First-principles data

wurtzite CdSe
functional: BLYP
remark: the highest polar mode's
TO(Γ) frequency: 145 cm-1
observed: zone-centre TO phonon = 166 cm⁻¹ (wurtzite, single crystal, A1)

CdCl2 (R-3m, No. 166)
functional: r2SCAN+D3
remark: the highest polar mode's
TO(Γ) frequency: 207 cm-1